{"compound": "Mg₉In₂Sn", "space_group": "P4/mmm", "system": "neutral Nᵢ, 24-atom cell", "method": "OFR2", "average DOS within approximately ±0.4 eV of the Fermi level [states/eV per atom]": 0.397}
{"compound": "Sc2GeTe", "space_group": "R-3m", "method": "r²SCAN+rVV10", "average DOS within approximately ±0.4 eV of the Fermi level [states/eV per atom]": 0.171}